Computed values

Ga₃Al₅P₈ [No. 38], Si substitutional on Ga (Si_Ga) (site 2 of 2), sublattice concentration 1/6 / PBEsol+D3(BJ) (remark: doubtful: it includes the strain energy of another functional's geometry) / substitution energy: 1.01 eV
wolframite-type InVO₄, Ti substitutional on In (Ti_In), sublattice concentration 1/4 / r²SCAN+D3(BJ) / substitution energy: -3.99 eV
Hf₃PtAl₃Ge₂ [No. 189], (10-10) facet, thickness t = 11.7 Å / SevenNet-0 (machine-learned potential) / γ_surf: 1.38 J/m²
Sr₂Zn₄InAl₃ [No. 115], neutral Al on the Zn site (Al_Zn) (site 1 of 3), simulation box of 30 atoms / BEEF-vdW / mean density of states in a window of roughly ±0.4 eV centred on E_F: 0.362 states/eV per atom
K₂CuVS₄ [No. 70] / PBEsol / calculated bandgap energy: 1.22 eV
MnAu₆Ag₂ [No. 12], (001) facet, thickness t = 16.4 Å / r²SCAN+rVV10 / mean density of states in a window of roughly ±0.2 eV centred on E_F: 0.318 states/eV per atom / spin polarization around the Fermi energy: -12.83 % / largest local magnetic moment (spin contribution): 4.432 μ_B
Ta₃Nb₂Ge [No. 65] / PET-OMat-S (machine-learned potential) / Voigt–Reuss–Hill shear modulus: 53.67 GPa / E_Hill: 146.1 GPa / ω_max(Γ) of the simulation cell: 213.5 cm⁻¹ / alloy formation enthalpy from the Cmmm parent compounds Nb₅Ge and Ta₅Ge: 0.783 meV/atom / Hill-averaged Poisson ratio: 0.361 / speed of sound (longitudinal, polycrystalline): 4.439 km/s
HfSTe [Pm], sheet, 2 layers / rev-vdW-DF2 / work function φ: 5.12 eV
CaCu5-type NdPt₅, Y substitutional on Nd (Y_Nd), sublattice concentration 1/6 / MACE-MPA-0 (machine-learned potential) / substitution energy: 0.18 eV
RbMoBr₆ [No. 166] / HSEsol / largest local magnetic moment (spin contribution): 0.928 μ_B
In [I4/mmm], Hg substituting for In, 1 in 32 / r2SCAN (remark: doubtful: the k-mesh, or the interpolation on it, may be too coarse) / a-axis lattice constant: 3.205 angstrom / c: 5.100 angstrom
ScTi₃Co₄Ni₄ [No. 8] / SevenNet-l3i5 (machine-learned potential) / volume per atom: 12.6 A^3/atom